TlCu2BrCl2 (space group P2_1/m) / HSE / calculated electronic band gap 3.23 eV